DFT results

Q: What does RPBE//rev-vdW-DF2 give for the reaction RhCp(CO)2* → Rh(cyclo[CCHCHCHCH])(CO)2* + H* on Rh(100)?
A: The energy of the transition state relative to the gas-phase reactant is -1.29 eV.

Q: What does rev-vdW-DF2 give for the reaction HCOOH* → HCOO* + H* on Mo(110) precovered with 1.1 PhMe per nm² (1.75 nm² cell) (remark: this method missed its lab check on clean surfaces' barriers; any barrier to entering the layer is left out)?
A: The energy of the transition state relative to the gas-phase reactant is -1.15 eV.

Task: estimate the r2SCAN+rVV10//rev-vdW-DF2 result for the reaction Ir(EtCp)(cod)* → Ir(cyclo[C(CHCH3)CHCHCHCH])(cod)* + H* on Ir(211) precovered with 7.7 CO per nm² (1.82 nm² cell, cod: 1,5-cyclooctadiene) (remark: the same calculation in rev-vdW-DF2 missed its lab check on clean surfaces' barriers; any barrier to entering the layer is left out).
Answer: energy of the transition state relative to the gas-phase reactant -1.78 eV

Q: What does optB88-vdW//rev-vdW-DF2 give for the reaction NH3* → NH2* + H* on Ru(10-15) precovered with 1.8 PhEt per nm² (1.69 nm² cell, PhEt: ethylbenzene) (remark: the same calculation in rev-vdW-DF2 missed its lab check on clean surfaces' barriers; any barrier to entering the layer is left out)?
A: The energy of the transition state relative to the gas-phase reactant is 0.12 eV.